{"compound": "Sc₂Rh₅B₂Si", "space_group": "No. 127", "system": "Ga_{B} defect, 1 in 8", "method": "N12", "remark": "doubtful: it includes the strain energy of another functional's geometry", "substitution energy E_sub [eV]": 1.0}
{"compound": "chalcopyrite cadmium germanium arsenide", "system": "Li_{Cd} defect, 1 in 8", "method": "N12", "substitution energy E_sub [eV]": 0.1}
{"compound": "MgLa2GeO6", "space_group": "R-3", "system": "As substituting for O, 1 in 18", "method": "r²SCAN+rVV10", "substitution energy E_sub [eV]": 8.3}
{"compound": "Ti3Rh2Pt2", "space_group": "C2/m", "system": "Fe substituting for Pt, 1 in 8", "method": "r²SCAN+rVV10", "substitution energy E_sub [eV]": 2.2}